MoScSbO₆ (P1̄, #2) was studied in r2SCAN+rVV10, where its formation energy equals -2.41 eV/atom.

V₂ZrO₅ (Cmcm, #63) was studied in HSE06, where its computed band gap equals 3.09 eV.

Within r2SCAN, AlNi₂₄Mn₃Ge₄ (Pm3̄m, #221) is found to have a density of 8.85 g/cm³, a cohesive energy of 4.62 eV/atom and a states at Fermi level of 0.591 per eV per atom.

Experiment gives Ge3N4 (Fd-3m) a density of 6.57 g/cm³ (γ, spinel). Within r2SCAN, γ-Ge₃N₄ is found to have a density of 6.56 g/cm³, an energy above competing phases of 108 meV/atom and a cohesive energy of 4.46 eV/atom.

Within r2SCAN+U, MoBO₃ (R3̄c, #167) is found to have a bulk modulus of 192 GPa.

Within PBEsol+DMFT at 600 K with a fixed double counting, paramagnetic, Fe₂CrV₃ (P3̄m1, #164) (double counting: fixed, bands: pbesol, kelvin: 600) is found to have a paramagnet's gap by DMFT of 0.0 eV, a mass enhancement by DMFT of 1.65, an electronic heat capacity coefficient γ by DMFT, per formula unit of 37.4 mJ/(mol K²), a paramagnet's largest lasting local moment along one axis by DMFT of 0.59 μB and a largest instantaneous local moment along one axis by DMFT of 1.93 μB.

Experimentally, Ta2N (phase not stated) has a formation enthalpy of -270.9 kJ/mol, or -0.9359 eV/atom (298 K). Ta₂N (I4₁/amd, #141) (NSP calculation) was studied in r2SCAN, where its formation energy equals -0.94 eV/atom.

ordered K₀.₅Na₀.₅Ba₀.₅Sr₀.₅Ir₃Ge₃ (P4mm, #99) was studied in r2SCAN, where its bulk modulus equals 55 GPa.

Within r2SCAN, RuCo₅La₄ (C2, #5) is found to have a volume of 20.4 Å³/atom.

Within r2SCAN+U, MoMgO₃ (Cmcm, #63) is found to have a largest atomic moment of 0.54 μB, a magnetisation of 0.00 T and a lead of parallel spins over the best other order of -39 meV per magnetic atom.

Cr(BF4)2 (P42/m) was studied in r2SCAN+U+rVV10, where its shear modulus equals 9 GPa and its Young's modulus equals 24 GPa.

In₃TlS₅ (C2/m, #12) was studied in r2SCAN, where its magnetic moment equals 0.00 μB/atom.